1. AgRu (No. 51): LDA electronic DOS in a window of about ±0.2 eV centered on the Fermi energy 1.062 states/eV per atom, average electron speed at the Fermi level 2.929 10⁵ m/s
2. Sn2Ir2Mg (No. 164), +1.5% (11-20) biaxial strain, out-of-plane dimension fixed: optB88-vdW theoretical energy band gap 0.00 eV
3. Al4In4NAs7 (No. 160): MACE-MPA-0+D3(BJ) (machine-learned potential) cell volume per atom 23.7 Å^3/atom
4. lithium thioindate (LiInS2) (No. 31): r2SCAN formation energy -1.07 eV per atom
5. ZnMgSe2 (No. 160), (0001)-plane biaxial strain: -1.2%: PBEsol elastic strain energy 2.608 meV per atom, average in-plane normal stress (+ tensile, − compressive) -1.256 GPa
6. AuRb2Cs2I3 (No. 65): PET-MAD-S 1.6+D3(BJ) (machine-learned potential) Voigt–Reuss–Hill shear modulus 5.52 GPa, E_VRH 14.05 GPa, highest Γ-point phonon frequency of the simulation cell 87.08 cm⁻¹, Poisson's ratio ν_H in the Hill approximation 0.273, v_L (polycrystal) 2.057 km s⁻¹, polycrystalline transverse sound velocity 1.149 km s⁻¹
7. SnMg2GeAsP3 (No. 1): r2SCAN (remark: doubtful) effective mass of electrons 0.36 m₀
8. InGa3Sb3As (Pm): PBEsol K_0 52 GPa